Calculated properties

Y4Al2O9 (yttrium aluminum oxide) [P21/c, No. 14]; r2SCAN+U, at the ground state's structure; estimated EC − E_5d(Ce³⁺) 0.34 eV
LaAlBr6 [Pnna]; PBEsol, at the ground state's structure; estimated EC − E_5d(Ce³⁺) 0.91 eV
Sr3SiO5 [P4/ncc, No. 130]; r2SCAN+U, at the ground state's structure; estimated EC − E_5d(Ce³⁺) 1.39 eV
tetragonal YOF; r2SCAN+U, at the ground state's structure; estimated EC − E_5d(Ce³⁺) 0.92 eV